| crystal | case | method | remark | result |
|---|---|---|---|---|
| low-cristobalite SiO2(101) surface with 4.9 Cl per 100 Å² | etch step (*O)3SiCl + HF(g) + HF(g) → (*O)2SiClF + *OH + HF(g) (HF breaking the Si-O back bond, with a second HF as the proton's relay), cell area 1.63 nm² | transition-state theory on HSE06-D3(BJ)//r2SCAN+rVV10 with a ωB97M-V cluster correction | r2SCAN+rVV10 missed its lab check on barriers; the products lie above the transition state; this method's largest rise lies between other states | log₁₀ of the surface reaction rate constant k (s⁻¹) from the adsorbed state at 25 °C -5.1; log₁₀ of the surface reaction rate constant k (s⁻¹) from the adsorbed state at 250 °C 2.0; log₁₀ of the surface reaction rate constant k (s⁻¹) from the adsorbed state at 600 °C 5.8 |
| non-crystalline Ta2O5 with 4.7 surface OH per nm² | reaction O-AlEt2* + H2O → O-AlEt(OH)* + C2H6 (co-reactant's ligand exchange; following O-H* + AlEt3 → O-AlEt2* + C2H6; the grafted Al is bonded to one O and one OH of the surface), 1.27 nm² supercell | transition-state theory on ωB97M-V//r2SCAN+rVV10 | r2SCAN+rVV10 missed its lab check on barriers; a lower path may exist; one patch of a glass that a learned potential made | log10 k (s⁻¹) for barrier crossing from the adsorbed state, 400 °C 4.9 |
| adsorbate-free rutile TiO2(110) | reaction SiH3(NiPr2) → SiH3* + NiPr2* (dissociative adsorption), 1.15 nm² supercell | transition-state theory on HSE06-D3(BJ)//r2SCAN+rVV10 | r2SCAN+rVV10 missed its lab check on barriers; sensitive to the slab's thickness | log10 k (s⁻¹) for barrier crossing from the adsorbed state, 100 °C -0.5; log10 k (s⁻¹) for barrier crossing from the adsorbed state, 200 °C 2.3; log10 k (s⁻¹) for barrier crossing from the adsorbed state, 300 °C 4.1; log10 k (s⁻¹) for barrier crossing from the adsorbed state, 400 °C 5.4 |
| β-Si3N4(0001) (NH2: 6.0 nm⁻², NH: 6.0 nm⁻²) | etch step (*N)2(*NH)Si(CH3) + HF(g) + H2O(g) → (*N)2SiF(CH3)···*NH2 + H2O(g) (HF adding across the Si-N back bond (to *NH), with H2O as the proton's relay), cell area 1.50 nm² | transition-state theory on HSE06-D3(BJ)//r2SCAN+rVV10 | r2SCAN+rVV10 missed its lab check on barriers; a proton is already shared or passed in the adsorbed state; the products lie above the transition state | log₁₀ of the surface reaction rate constant k (s⁻¹) from the adsorbed state at 25 °C -12.6; log₁₀ of the surface reaction rate constant k (s⁻¹) from the adsorbed state at 250 °C -2.2; log₁₀ of the surface reaction rate constant k (s⁻¹) from the adsorbed state at 600 °C 3.3 |
| Si0.5Ge0.5(100)-(2×1) with one Cl per dimer atom | etch step (*Ge)(*Si)GeCl2 + Cl(g) → (*Si)GeCl3 + *Ge• (Cl• breaking the Ge-Ge back bond; once the site has reacted with 1 Cl2), at a site where one Ge atom starts bonded to Cl at 2.18, Cl at 2.27, Si at 2.44, Ge at 2.53 Å, 1.22 nm² cell | transition-state theory on HSE06-D3(BJ)//r2SCAN+rVV10 | this method missed its lab check on barriers; includes the strain of a crowded layer; one random arrangement of the alloy; semilocal DFT tends to lower or remove radicals' barriers; the saddle may be that of another motion | log10 k (k in s⁻¹) at 25 °C, starting from the adsorbed state 9.3; log10 k (k in s⁻¹) at 250 °C, starting from the adsorbed state 10.5; log10 k (k in s⁻¹) at 600 °C, starting from the adsorbed state 11.1 |
| hydroxylated bixbyite Y2O3(111), with 3.1 bridging OH per nm² | reaction O-Y(MeCp)2* + H2O → O-Y(MeCp)(OH)* + MeCpH (co-reactant's ligand exchange; following O-H* + Y(MeCp)3 → O-Y(MeCp)2* + MeCpH; the grafted Y is bonded to one O and one OH of the surface), 1.94 nm² cell | transition-state theory on ωB97M-V//r2SCAN+rVV10 | r2SCAN+rVV10 missed its lab check on barriers; the barrier may be largely the molecule's release from another site; the products lie above the transition state | log10 k (s⁻¹) for barrier crossing from the adsorbed state, 400 °C 4.9 |
| H/Ge(110) at a coverage of one H on every top-layer Ge atom | etch step (*Ge)(*GeH)GeCl2 → the surface without it + GeCl2(g) (GeCl2 leaving; once the site has reacted with 1 HCl), cell area 1.36 nm² | transition-state theory on RPBE//r2SCAN+rVV10 | r2SCAN+rVV10 missed its lab check on barriers | barrier-crossing rate constant at 25 °C, expressed as log10(k/s⁻¹) 5.9; barrier-crossing rate constant at 250 °C, expressed as log10(k/s⁻¹) 9.5; barrier-crossing rate constant at 600 °C, expressed as log10(k/s⁻¹) 11.4 |
| GaAs(001)-c(4×4)α, otherwise clean | reaction AsH2C(CH3)3(g) + Cl* → AsHC(CH3)3* + HCl(g) (exchange with a surface group; the molecule's H atom bonds to the surface group's Cl atom, and the rest of the molecule stays on the surface) at a surface Ga atom, H-capped neighbouring As, middle dimer of the block, lateral cell 1.28 nm² | transition-state theory on rev-vdW-DF2//r2SCAN+rVV10 | not checked against measurements; the barrier may be largely the molecule's release from another site | log10 k (s⁻¹) for barrier crossing from the adsorbed state, 400 °C 2.5; log10 k (s⁻¹) for barrier crossing from the adsorbed state, 550 °C 4.4; log10 k (s⁻¹) for barrier crossing from the adsorbed state, 700 °C 5.8 |
| hydroxylated monoclinic ZrO2(-111), with 4.5 bridging OH per nm² | reaction O-H* + ZrBr4 → O-ZrBr3* + HBr (first ligand exchange), 1.33 nm² cell | transition-state theory on r2SCAN+rVV10 | this method missed its lab check on barriers; the products lie above the transition state | log10 k (s⁻¹) for barrier crossing from the adsorbed state, 100 °C 1.9; log10 k (s⁻¹) for barrier crossing from the adsorbed state, 200 °C 4.0; log10 k (s⁻¹) for barrier crossing from the adsorbed state, 300 °C 5.4; log10 k (s⁻¹) for barrier crossing from the adsorbed state, 400 °C 6.4 |
| clean GaN(10-10) surface | reaction Mg(C5H5)2(g) → MgC5H5* + C5H5* (dissociative adsorption; MgC5H5 goes to the N atom and C5H5 to the Ga atom) at two top atoms that face each other across a trough (bare Ga and bare N), 1.32 nm² supercell | transition-state theory on HSE06-D3(BJ)//r2SCAN+rVV10 | r2SCAN+rVV10 missed its lab check on barriers; a higher saddle may lie on the way; a lower path may exist; crowded by its periodic images; the saddle covers only a later part of the step | log10(k/s⁻¹) from the start of the reaction path at 700 °C 10.8; log10(k/s⁻¹) from the start of the reaction path at 900 °C 11.2; log10(k/s⁻¹) from the start of the reaction path at 1100 °C 11.5 |
| otherwise H-covered InN(0001) | reaction CH3* + H* → CH2* + H2(g) (elimination from an adsorbed fragment; the group's H leaves with the other site's H) at two neighbouring top atoms (In-CH3 and In-H), H on three top atoms in four, 1.30 nm² cell | transition-state theory on rev-vdW-DF2//r2SCAN+rVV10 | not checked against measurements | log10[k(400 °C)/s⁻¹] -3.7; log10[k(550 °C)/s⁻¹] -1.0; log10[k(700 °C)/s⁻¹] 0.9 |
| clean GaN(10-10) surface | reaction NH3(g) → NH2* + H* (dissociative adsorption; NH2 goes to the Sc atom and H to the N atom) at two bonded surface atoms (bare Sc and bare N), 1.32 nm² supercell | transition-state theory on ωB97M-V//r2SCAN+rVV10 | r2SCAN+rVV10 missed its lab check on barriers | log10 k (s⁻¹) for barrier crossing from the adsorbed state, 700 °C 9.5; log10 k (s⁻¹) for barrier crossing from the adsorbed state, 900 °C 10.1; log10 k (s⁻¹) for barrier crossing from the adsorbed state, 1100 °C 10.6 |
| fluorinated In2O3(111) surface of the bixbyite phase at a F coverage of 3.4 nm⁻² | ligand transfer F* + SnCl4 → Cl* + SnFCl3, which hands Cl to a top In atom (originally bonded to 3 O and 3 F), 1.78 nm² supercell | transition-state theory on HSE06-D3(BJ)//r2SCAN+rVV10 | r2SCAN+rVV10 missed its lab check on barriers; a higher saddle may lie on the way; the barrier may be largely the molecule's release from another site; the products lie above the transition state; the reagent may bind far more strongly at the surface's O | log10 k (k in s⁻¹) at 150 °C, starting from the adsorbed state -2.1; log10 k (k in s⁻¹) at 250 °C, starting from the adsorbed state 0.9; log10 k (k in s⁻¹) at 350 °C, starting from the adsorbed state 2.9 |
| (100) LiF | ligand transfer F* + BCl3 → Cl* + BFCl2, which hands Cl to a top Li atom (originally bonded to 5 F), 1.18 nm² supercell | transition-state theory on HSE06-D3(BJ)//r2SCAN+rVV10 | r2SCAN+rVV10 missed its lab check on barriers; a lower path may exist; the saddle may be that of another motion | log10 k (k in s⁻¹) at 150 °C, starting from the adsorbed state 6.2; log10 k (k in s⁻¹) at 250 °C, starting from the adsorbed state 7.4; log10 k (k in s⁻¹) at 350 °C, starting from the adsorbed state 8.3 |
| clean Si0.5Ge0.5(001)-2×1, strained to the lattice of Si (−2.0%) | reaction Se (adatom) + Si (top layer) → Se (top layer) + Si (adatom) (an adatom's exchange into the top layer), 2.36 nm² cell | transition-state theory on RPBE//r2SCAN+rVV10 | not checked against measurements; one random arrangement of the alloy | log10[k(400 °C)/s⁻¹] 0.8; log10[k(600 °C)/s⁻¹] 3.6; log10[k(800 °C)/s⁻¹] 5.3; log10[k(1000 °C)/s⁻¹] 6.5 |
| Si(100)-(2×1), with one H on each dimer atom | reaction Si-H* + Si3H8 → Si-SiH2(SiH3)* + SiH4 (ligand exchange on a hydrogen-ended surface), 1.18 nm² cell | transition-state theory on HSE06-D3(BJ)//r2SCAN+rVV10 with a ωB97M-V cluster correction | not checked against measurements | log10 k for the surface reaction of the adsorbed reactant (k in s⁻¹, 300 °C) -10.1; log10 k for the surface reaction of the adsorbed reactant (k in s⁻¹, 400 °C) -6.9 |